First-principles data

formula & space group & system & method & remark & result \\
\hline
O2 adsorbed on Ir(211) precovered with 1.6 hfac per nm² & - & 1.82 nm² cell, hfac: hexafluoroacetylacetonate & rev-vdW-DF2 & this method missed its lab check on clean surfaces & E$_{ad}$ (negative = bound) -2.80 eV \\
V_O–NH complex near the o-Hf$_{0.5}$Zr$_{0.5}$O$_{2}$(100)/a-SiO$_{2}$ interface & - & 0.3 Å into the orthorhombic Hf0.5Zr0.5O2 from interface 1 & DFT-HSE06 & one site in one model & net magnetic moment (spin only) in charge state +1 1 μ_B; peak single-atom spin from Hirshfeld population analysis, on O, in the +1 charge state 0.53 μ_B \\
Ta$_{3}$N$_{5}$ with an amorphous structure & - & one He atom, at one cell's bottleneck, in a ring of 5 Ta and 5 N atoms, centred 1.65 Å from the nearest atom of the undisturbed glass, closest contact He to Ta 2.02 Å & r²SCAN+rVV10 & a learned potential made the glass; bonds of the glass change & site-to-site jump distance across the barrier 4.0 Å; maximum displacement of any glass atom between the initial and final states of the hop 0.1 Å; single-jump E$_{a}$ from the less stable side (coarser settings) 0.72 eV; E$_{m}$ of that single hop from its lower-energy site (coarser settings) 0.74 eV \\
W(110) with 3.5 Cl atoms per nm² coadsorbed with a pre-existing (2×1) half monolayer of O in three-fold hollow sites & - & 1.13 nm² cell & RPBE//r²SCAN+rVV10 & r2SCAN+rVV10 missed its lab check on level shifts & work function (WF) 4.77 eV; work function change upon surface modification -0.07 eV \\
otherwise clean InSb(110) & - & reaction AsH3(g) + CH3* → AsH2* + CH4(g) (exchange with a surface group; the molecule's H atom bonds to the surface group's C atom, and the rest of the molecule stays on the surface) at a surface In atom, a neighbouring Sb bears H, 1.80 nm² cell & r²SCAN+rVV10 & not checked against measurements & ΔE$_{ads}$ before reaction (negative if bound) -0.58 eV; E$_{rxn}$ (separated products vs. separated reactants) -0.94 eV; ΔE$_{rxn}$ from the separated reactants to the adsorbed products, prior to desorption -1.16 eV; energy of desorption of the gaseous product 0.22 eV \\
anatase TiO$_{2}$(001) surface hydroxylated with 4.7 singly coordinated (terminal) OH per nm² & - & reaction O-Ti(OtBu)3* + H2O → O-Ti(OH)(OtBu)2* + tBuOH (co-reactant's ligand exchange; following O-H* + Ti(OtBu)4 → O-Ti(OtBu)3* + tBuOH; the grafted Ti is bonded to one O and one OH of the surface), 1.28 nm² cell & transition-state theory on ωB97M-V//r²SCAN+rVV10 & r2SCAN+rVV10 missed its lab check on barriers; the products lie above the transition state & log10 of the reaction rate per free site in s⁻¹ from the gas at 1 Torr and 100 °C 3.7; log10 of the reaction rate per free site in s⁻¹ from the gas at 1 Torr and 200 °C 3.3; log10 of the reaction rate per free site in s⁻¹ from the gas at 1 Torr and 300 °C 3.0; log10 of the reaction rate per free site in s⁻¹ from the gas at 1 Torr and 400 °C 2.8; log₁₀ of the first-order rate constant for reaction from the adsorbed state, in s⁻¹, at 100 °C 7.5; log₁₀ of the first-order rate constant for reaction from the adsorbed state, in s⁻¹, at 200 °C 8.6 \\
rhodium silicide & Pnma & bound Cl–vacancy pair, with the vacancy on the Si site,, Cl next to 6 Rh and 2 Si, including the vacancy's formation, Cl taken from Cl2 gas, removed Si referred to the pure element & RPBE on rescaled r²SCAN geometries & not checked against measurements & energy of solution ΔE$_{sol}$ (ZPE not included) 3.30 eV; energy of dissolution (r2SCAN ZPVE included) 3.32 eV \\
diffusion of the pair of substitutional Al and a vacancy on Ti sites along the Σ11 (113)[1-10] symmetric tilt grain boundary in rock-salt TiN & - & - & DFT-r2SCAN & not checked against measurements; not relaxed in its magnetic state & segregation energy of the defect from the TiN lattice interior (negative = trapped at the boundary) -0.85 eV \\
H_i in the interfacial region of HfO$_{2}$ on Si(001) & - & 0.8 Å into the amorphous HfO2 from interface 2, the lower (001) face of Si against HfO2, bonded to 1 O at charge +1, bonded to 2 Hf at charge -1 & DFT-HSE06 & one site in one model; shallow levels aren't counted; its depth differs with its charge & energetically favored charge state with E$_{F}$ at the VBM of silicon 1 e; equilibrium defect charge for the Fermi level at E$_{C}$ of Si -1 e \\
clean In$_{0.5}$Ga$_{0.5}$As(110) & - & O atom (bonded to Ru, and to As and In of the surface) of intact adsorbed RuO4, coverage 0.69 per nm² & PBEsol ΔSCF on r²SCAN+rVV10 geometries & its lab check passed, but had no case like this; the alloy is an ordered stand-in; a bond of the surface opens; less sure, as electrons probably drifted into a level that the hole pulls down & E$_{B}$(O 1s) (adsorbate-free surface E$_{vac}$ = 0, calibrated to one experimental line) 536.03 eV \\
amorphous oxide of In and Zn in the atomic ratio 1:3 & - & O atom (bonded to 3 In and 1 Zn; 3.94 Å from the defect) at interstitial H (charge +1; as a hydroxyl; nearest metals Zn at 2.3 Å, Zn at 2.5 Å, Zn at 2.5 Å, Zn at 2.5 Å and In at 2.6 Å) & DFT-r2SCAN & such values missed their lab check; a learned potential made the glass & nuclear quadrupole coupling constant C_Q of ¹⁷O -2.14 MHz; EFG asymmetry parameter η 0.37 \\
interstitial H in amorphous In-Sn-Zn oxide (In:Sn:Zn = 3:1:2) & - & 145-atom sample no. 2 & HSE06 (relaxed in HSE06) & a learned potential made the glass; the activation energy is too high, to judge by measurements on In-Ga-Zn oxides & long-range E$_{m}$ from the lowest-energy site in the +1 charge state 1.05 eV \\
ZnEt2 adsorbed on GaN(0001), with three Cl for every four top Ga atoms & - & coverage 0.95 per nm², intact & r²SCAN+rVV10 & not checked against measurements; the slab has an unscreened polarization field & energy of adsorption, negative when adsorption is favorable -0.47 eV \\
4H-silicon carbide & - & P$_{Si}$–F$_{i}$ complex, 4H polytype, charge 0, Cs symmetry, atom: the defect's F, with 3 Si and 6 C as neighbours & DFT-r2SCAN & further local modes may be missing & Einstein frequency along the stiffest axis (all other atoms fixed) 489 cm-1; middle principal Einstein frequency of the atom with the rest of the lattice held fixed 479 cm-1; lowest principal Einstein frequency of the atom with the rest of the lattice held fixed 465 cm-1 \\
glassy Ga$_{2}$O$_{3}$ & - & O atom (bonded to 3 Ga; 3.94 Å from the defect) at an O vacancy holding two H (charge +2; as one H on metal and a hydroxyl; the missing O was bonded to 3 Ga; nearest metals Ga at 1.8 Å, Ga at 1.9 Å, Ga at 2.3 Å, Ga at 3.0 Å and Ga at 3.7 Å) & LAK on r²SCAN geometries & such values missed their lab check; a learned potential made the glass & nuclear quadrupole coupling constant C_Q of ¹⁷O 5.24 MHz \\
amorphous oxide of In and Zn in the atomic ratio 2:1 & - & O atom (bonded to 3 In; 2.93 Å from the defect) at an O vacancy (charge 0; the missing O was bonded to 3 In and 1 Zn; nearest metals In at 1.2 Å, In at 2.2 Å, In at 2.4 Å, Zn at 2.6 Å and In at 3.6 Å) & DFT-r2SCAN & such values missed their lab check; a learned potential made the glass; it may ionize in a larger cell; the sign means little, as η is near 1 & nuclear quadrupole coupling constant C_Q of ¹⁷O 5.21 MHz; EFG asymmetry parameter η 0.91 \\
TaN (WC-type), (10$\bar{1}$2) twin boundary, Al on Ta site & - & one solute atom per 0.69 nm² & DFT-PBEsol & not checked against measurements & Rice-Wang change in work of separation per solute atom, solute at its most stable site on either fracture surface (negative if embrittling) -1.99 eV \\
unsupported (100) nanosheet comprising 6 cationic layers of antipolar Pbca-Hf$_{0.5}$Zr$_{0.5}$O$_{2}$ & - & indexed on a 10.0 × 5.2 × 5.1 Å cell, Hf and Zr in alternate planes, with 2 NH3 taken up on each face per 27 Å² cell & r²SCAN on r²SCAN+rVV10 geometries & not checked against measurements; the bare film is only metastable & energy of adsorption on the initially bare film, per NH$_{3}$ (negative when energetically favoured) -1.218 eV \\
zinc-blende gallium(III) phosphide & - & point defect P$_{Ga}$, net spin 0 μB at charge +2 and 1 μB at charge +1 & DFT-HSE06 & other motions may carry the capture; such barriers missed their lab check, and real ones can be far lower & ΔE$_{b}$ for e⁻ capture (Marcus), initial charge state +2 0.35 eV \\
amorphous In-Ga-Zn oxide (In:Ga:Zn = 10:1:1) & - & O atom (bonded to 3 In and 1 Ga; 3.34 Å from the defect) at interstitial H (charge +1; as a hydroxyl; nearest metals In at 2.7 Å, In at 2.7 Å, In at 2.7 Å, In at 3.2 Å and In at 3.2 Å) & DFT-r2SCAN & such values missed their lab check; a learned potential made the glass; the structure isn't a minimum in HSE06 & nuclear quadrupole coupling constant C_Q of ¹⁷O -2.81 MHz; EFG asymmetry parameter η 0.17 \\
hexagonal lanthana & - & Y$_{La}$–Zr$_{La}$ complex, charge +1, on the O site with 4 La at 2.37 to 2.45 Å & DFT-r2SCAN & such values missed their lab check, which had only other elements & initial-state La 3d core-level shift ΔE$_{B}$ with respect to the perfect crystal for the atom at 3.1 Å from the defect centre 0.05 eV; ΔE$_{B}$(La 3d) relative to the perfect crystal (initial state, mean of 2 atoms 3.6 Å from the defect centre) 0.11 eV; ΔE$_{B}$(La 3d) relative to the perfect crystal (initial state, mean of 2 atoms 4.3 Å from the defect centre) 0.29 eV \\
SiCl$_{3}$F* dissociation to SiCl$_{2}$F* and Cl* on NiSi(010) with mixed Ni/Si termination (indexed with b < a < c) & - & - & rev-vdW-DF2 & this method missed its lab check & transition-state energy relative to the adsorbed reactant 0.60 eV; transition-state energy referenced to the vapor-phase reactant 0.22 eV \\
amorphous SiO2 with 4.1 OH per nm² & - & reaction O-H* + O-B(OiPr)2* → (O)2B(OiPr)* + iPrOH (later ligand exchange; following O-H* + B(OiPr)3 → O-B(OiPr)2* + iPrOH; the grafted B is bonded to one O of the surface), 1.45 nm² cell & r²SCAN+rVV10 & not checked against measurements; one patch of a glass that a learned potential made & reaction energy to the separated products 1.09 eV; reaction energy to the separated products, at the best site found 1.03 eV; reaction energy to the bound products, pre-desorption 0.59 eV; volatile by-product desorption energy 0.49 eV \\
interstitial H near the SiO$_{2}$/4H-SiC interfaces on both polar faces (model 3) & - & 1.7 Å into the 4H-SiC from interface 1, the Si face, (0001), of 4H-SiC against SiO2, bonded to 1 C at charge +1, bonded to 3 Si at charge -1 & DFT-HSE06 & one site in one model; this method missed its lab check & isotropic Si-29 hyperfine coupling constant of the atom with the largest spin density, charge state 0 -358.6 MHz \\